Calculated properties

Crystal & System & Method & Remark & ΔE_seg, most stable site, referenced to the like site in bulk RuAl (negative for binding) [eV] \\
\hline
interstitial N at the Σ5 (210)[001] symmetric tilt grain boundary in CsCl-type RuAl & 0.84 solute atoms per nm² & r2SCAN meta-GGA & not checked against measurements & -0.13 \\